Within DFT (PBE), TaCsTeO6 in #74 is found to have a mass density of 6.27 g/cm3 and a cohesion energy of 5.28 eV/atom.
Ru2MgNd3 in #123 was studied in DFT (PBE), where its mass density equals 7.38 g/cm3, its energy above the convex hull of competing phases equals 71 meV atom⁻¹ and its total DOS at the Fermi energy equals 0.76 per eV per atom.
Within DFT (PBE), HgAu2Cs2 in #115 is found to have a mass density of 6.62 g/cm3, an energy above the convex hull of competing phases of 29 meV atom⁻¹ and a cohesion energy of 1.81 eV/atom.
ReSmBa2O6 in #225 was studied in DFT (PBE), where its mass density equals 7.56 g/cm3, its energy above the convex hull of competing phases equals 9 meV atom⁻¹ and its total DOS at the Fermi energy equals 0.38 per eV per atom.